Calculated properties

wurtzite BeO in P63mc, B on Be's site next to F on O's site, charge -2, atom: F with 3 Be at 1.54 to 1.73 Å, part of the defect | r²SCAN | net Bader charge on F in the ground state: -0.95 e
argutite (germanium dioxide), (Si(Ge)–F(O)) defect complex, charge +1, atom: F with 2 Ge at 2.01 Å, 1 Si at 2.10 Å and 5 O at 2.42 to 2.58 Å, part of the defect | r²SCAN | net Bader charge on F in the ground state: -0.80 e
aminated monoclinic HfO2(001), with 3.8 bridging NH2 and 3.8 bridging OH per nm², F atom (bonded to Si; accepting an H bond from N) of intact adsorbed SiF4, coverage 0.95 per nm² | r2SCAN on r2SCAN+rVV10 geometries (remark: the surface is metastable, as it has a lower form) | net Bader charge of the fluorine atom in the ground state: -0.84 e | final-state partial charge on F from Bader analysis, including the charge of the core hole: -0.01 e | adsorbate Bader electron gain in the core-hole state (overstates charge transfer): 0.13
clean (-111) face of ZrO₂ in the monoclinic phase, F atom (bonded to Xe, and to Zr of the surface) of intact adsorbed XeF2, at a coverage of 0.75/nm² | r2SCAN on r2SCAN+rVV10 geometries (remark: at best metastable, as a reacted form is lower; less sure, as electrons probably drifted into a level that the hole pulls down) | final-state partial charge on F from Bader analysis, including the charge of the core hole: -0.02 e | adsorbate Bader electron gain in the core-hole state (overstates charge transfer): 0.35
Si(111), with one F on each top Si atom, surface F atom (bonded to Al of the adsorbate; level with the adsorbate-free surface's top heavy atom) beside reacted AlMe2Cl (turned into C2H6AlClF (with F from the slab, on Si)), coverage 0.87 per nm² | r2SCAN on r2SCAN+rVV10 geometries (remark: an idealized termination; other products may be lower) | net Bader charge of the fluorine atom in the ground state: -0.88 e | final-state partial charge on F from Bader analysis, including the charge of the core hole: -0.07 e
clean (100) surface of MgO, F atom (bonded to 5 Mg of the surface) of the adsorbed product of the step WF6 → WF5* + F*, at a coverage of 0.71/nm² | r2SCAN on r2SCAN+rVV10 geometries (remark: the product may have lower forms) | net Bader charge of the fluorine atom in the ground state: -0.92 e | final-state partial charge on F from Bader analysis, including the charge of the core hole: -0.10 e | adsorbate Bader electron gain in the core-hole state (overstates charge transfer): 0.08
hydroxylated wz-ZnO(0001) (5.6 μ-OH nm⁻²), F atom (bonded to Cl) of intact adsorbed ClF3, at a coverage of 0.92/nm² | r2SCAN on r2SCAN+rVV10 geometries (remark: the slab has an unscreened polarization field; partly dissociated, with a bond stretched by over 18%; at best metastable, as a reacted form is lower; a bond of the surface opens) | net Bader charge of the fluorine atom in the ground state: -0.44 e
an extra F atom in amorphous Cu50Ta50, in one cell, at the most stable site, with nearby atoms Ta 2.14, Ta 2.15, Ta 2.23, Ta 2.26 Å away | r²SCAN (remark: a learned potential made the glass) | F net atomic charge (Bader partitioning): -0.83 e | estimated partial volume per F atom: 8.9 Å3 | maximum atomic displacement in the host (occurring for Ta): 0.47 Å
CaF2 in Fm-3m, Y on Ca's site next to interstitial F, charge 0 | r²SCAN | net atomic charge from Bader analysis for one F atom 1.2 Å from the center of the defect: -0.83 e | F Bader charge averaged over 4 atoms located 2.0 Å from the center of the defect: -0.83 e | Ca Bader charge averaged over 2 atoms located 3.0 Å from the center of the defect: 1.70 e | F Bader charge averaged over 3 atoms located 3.2 Å from the center of the defect: -0.84 e | net atomic charge from Bader analysis for one F atom 3.3 Å from the center of the defect: -0.84 e | F Bader charge averaged over 4 atoms located 3.4 Å from the center of the defect: -0.84 e
AlN(0001), with three F for every four top Al atoms, surface F atom (bonded to Al; level with the adsorbate-free surface's top heavy atom; one of 3 alike) beside intact adsorbed ZrCl4, coverage 1.00 per nm² | r2SCAN on r2SCAN+rVV10 geometries (remark: the slab has an unscreened polarization field; a bond of the surface opens) | net Bader charge of the fluorine atom in the ground state: -0.85 e | final-state partial charge on F from Bader analysis, including the charge of the core hole: -0.01 e | range of initial-state F 1s core-level shifts among like atoms (max − min): 0.21 eV